Q: What does PBE give for La substituting for Sr in Sr (Fm-3m) (12.5% La)?
A: The highest spin moment of any atom is 0.275 Bohr magnetons.

Task: estimate the PBEsol result for Mo4GaSe8 (F-43m).
Answer: highest spin moment of any atom 0.170 Bohr magnetons